Calculated properties

## (100) Al<sub>2</sub>LaPd<sub>5</sub> surface (space group I4/mmm), 8.3 Å film
r2SCAN results
E<sub>vac</sub> − E<sub>F</sub>: 3.99 eV